Simulation summary

Crystal & Space group & Method & Remark & Incompressibility [GPa] \\
\hline
MoVZrGe$_2$ & Pmc2$_1$ & r²SCAN & - & 171 \\
NbWSSe3 & Pmn21 & rVV10 & - & 50 \\
In$_4$NPAs$_2$ & Pmm2 & PET-OMAD-S (machine-learned potential) & - & 67 \\
MoTa$_3$Ti$_4$C$_6$ & P1 & PET-MAD-S 1.6 (machine-learned potential) & - & 202 \\
Cu$_3$Ag$_2$ & I4/mmm & GGA-PBEsol & - & 143 \\
ZrLa$_2$SrO$_6$ & R3 & r²SCAN & - & 111 \\
Zn$_2$Ag$_8$SrBa & P$\bar{6}$m2 & MACE-MPA-0 (machine-learned potential) & - & 50 \\
TiTaMo2 & P4mm & EAM (force field) & - & 199 \\
GaNiCoHf & F$\bar{4}$3m & GGA-PBEsol & - & 185 \\
Sn$_2$Ir$_2$Zn & P$\bar{3}$m1 & PET-MAD-S 1.6 (machine-learned potential) & - & 144 \\
AtBr$_3$ & Cmc2$_1$ & LDA & - & 22 \\
InMnHf$_2$ & P4/mmm & PET-OMat-S (machine-learned potential) & - & 110 \\
CoCrVTa & I4/mmm & PET-OMat-S (machine-learned potential) & - & 205 \\
Sb$_2$Te$_5$ & C2/m & MACE-MPA-0+D3(BJ) (machine-learned potential) & doubtful: it relaxed to a cell whose proportions differ from the given one's by over 8% & 23 \\
aluminium monotelluride & C2/m & HSE06+D3(BJ) & - & 31 \\
CrV$_{11}$ & Cmmm & SevenNet-l3i5 (machine-learned potential) & - & 185 \\
PbSnGe$_3$Si & Cm & SevenNet-l3i5 (machine-learned potential) & - & 57 \\
Ir$_2$CoMn$_3$Si$_6$ & C2/m & GGA-PBEsol & - & 257 \\
Au$_2$PdHf & Pmmn & GGA-PBEsol & - & 184 \\
Zn$_2$HgMg$_2$Te$_5$ & Imm2 & PET-MAD-S 1.6 (machine-learned potential) & - & 40 \\
Sn$_4$Ni$_2$Pt & R$\bar{3}$m & GGA-PBEsol & - & 118 \\
InAuLa & Pnma & PET-OMAD-S (machine-learned potential) & - & 75 \\
In$_2$Ti$_6$N & P4/mmm & HSE06 & - & 141 \\
InGa3P3As & Pm & PET-OMat-S (machine-learned potential) & - & 67 \\